First-principles data

pristine Mo(110) against AlN(0001) whose top-layer Al atoms carry NH2 (75%) or NH3 (25%), initial uptake of MoCl5 after the inhibitor aniline (100 Pa; a full layer wherever it stays), precursor partial pressure 10 Pa by transition-state theory on optB88-vdW//r2SCAN+rVV10 (no better than guessing on published processes) (remark: r2SCAN+rVV10 missed its lab check on sticking probabilities; first steps on ideal surfaces, not a film's selectivity; the limits are for a further step that takes 1 s or no time; this approach missed its lab check on selectivity; uptake on AlN may be too low) -> log10 uptake-rate ratio, Mo(110) over AlN, at 400 °C (lower bound) 1.9, upper bound of log_10(r_Mo(110)/r_AlN), r = uptake rate, at 400 °C 3.4